Simulation summary

Sc4Ir7Si6 (No. 229) by r2SCAN → formation energy -1.1 eV per atom
GdIrGe2 (No. 71) by r2SCAN → bulk modulus 131 GPa